First-principles data

Within PBE0@PBE, a lonsdaleite Si(11-20) slab (3.8-Å-thick slab passivated with hydrogen) is found to have a calculated Eg (direct) of 4.633 eV. As measured, bulk Si (phase not stated) has a smallest direct gap of 3.4 eV (4.2 K, at the Γ point).